Mn substituting for Al at the Σ3 (111)[1-10] symmetric tilt grain boundary in CsCl-type NiAl, substituting for Al 1.8 Å from the boundary plane, one solute atom per 0.57 nm²
functional: r²SCAN
remark: not checked against measurements
segregation energy from a substitutional site in bulk NiAl (negative if bound): -0.04 eV